Computed values

* TaNb$_5$Te$_4$ [P4mm, #99]: r2SCAN+rVV10 ΔH$_f$ -0.40 eV atom⁻¹
* sodium hexafluoroarsenate(V) (NaAsF$_6$) [R$\bar{3}$, #148]: HSE06, on the structure from r2SCAN+rVV10 electronic contribution to the relative permittivity at the HSE06 level 1.87
* SrAuZn [Pnma, #62]: r2SCAN+rVV10 cell volume per atom 23.1 Å^3/atom
* PbInCl$_3$ [R3c, #161]: r2SCAN+rVV10 net magnetic moment μ 0.00 μB/atom
* Sr$_2$Ti$_2$O$_5$ [P4$_2$/mmc, #131], wavelength: 633, thickness: 10: r2SCAN, from the optical spectrum ω$_p$,intra 3.16 eV
* half-Heusler ZrRhBi: r2SCAN+D4, averaged at 300 K direction-averaged hole mass 0.53 m₀
* LuCuSb2 [P4/nmm]: PBEsol electron-phonon-coupling-weighted log-average phonon energy 9.1 meV, clean-limit London penetration depth 42 nm, coherence length ξ of the defect-free superconductor 8181 nm, twice the first moment of the Eliashberg function α²F(ω) 58 meV²
* SrPb2I6 [P-31m]: r2SCAN+rVV10 calculated E$_{gap}$ 3.09 eV
* Li$_2$Si$_6$O$_{13}$ [C2, #5]: r2SCAN+rVV10 calculated E$_{gap}$ 5.87 eV
* BiAlSeCl$_4$ [I$\bar{4}$, #82]: HSE06 calculated E$_{gap}$ 3.42 eV
* AgAlSnSe$_4$ [I$\bar{4}$, #82]: r2SCAN+rVV10 cell volume per atom 26.7 Å^3/atom
* BaCu$_6$P$_2$ [P4/mmm, #123]: PBEsol, Reuss's bound at 300 K Reuss-averaged bulk modulus at room temperature (PBEsol) 79.4 GPa
* BaIn$_6$ [R$\bar{3}$m, #166]: r2SCAN, for the best-conducting or the mean polarisation lowest plasmon energy for the most conductive or the average polarisation 10.85 eV
* PbY$_2$Br$_4$Cl$_4$ [C2/m, #12]: r2SCAN+rVV10 min. optical phonon freq. 26 cm-1, highest zone-centre phonon wavenumber with the longitudinal-optical (LO) correction 285 cm-1, total width of the hyperbolic bands 138 cm-1, lowest polar phonon frequency 63 cm-1
* SrCaN [R3m, #160]: r2SCAN net magnetic moment μ 0.00 μB/atom
* RaBa$_3$Nb$_2$O$_9$ [P6$_3$/m, #176]: r2SCAN+rVV10 cell volume per atom 17.6 Å^3/atom